Calculated properties

PBEsol gives a substitutional P impurity at the O site (site 1 of 4) in monoclinic AlNbO4 (space group C2/m) (1 in 32) a net spin moment of the cell of 1 μB and a largest spin moment on one atom of 0.388 μB.

HSE06 gives a neutral P-on-In antisite defect (site 2 of 8) in ordered InP0.375As0.625 (space group R3m) (48-atom cell) a calculated gap between filled and empty levels of 0.000 eV.

r²SCAN+rVV10 gives the (110) surface of Ti2CrZn (space group P4/mmm) (10.8 Å film) a density of states within about 0.2 eV of the Fermi level of 1.194 states/eV per atom.

PBEsol predicts that a substitutional Ni impurity at the Co site in C15 YbCo2 (1 in 16) has a spin polarisation near the Fermi level of -57.18 % and a largest spin moment on one atom of 1.376 μB.

r2SCAN gives the (101) surface of Sr2SbBr (space group I41/amd) (5.8 Å film) an electron affinity of 1.5 eV.

r2SCAN gives a neutral As vacancy defect (4-fold site) in La2Ir4CuAs3 (space group P-4m2) (40-atom cell) a density of states within about 0.4 eV of the Fermi level of 0.454 states/eV per atom.

PBEsol predicts that a thin film exposing the (001) face of La3Y2Au3 (about 11 Å thick (on the ordered crystal's own axes), with Sc for the outermost Y) has a density of states within about 0.2 eV of the Fermi level of 1.643 states/eV per atom.

PBEsol+DMFT gives a substitutional Ga impurity at the Al site (next to 8 Al and 6 Cr) in CrAl2 (space group Cmcm) (1 in 32) a largest lasting moment of a d shell in the paramagnet of 1.855 μB and a largest instantaneous moment of a d shell of 2.625 μB.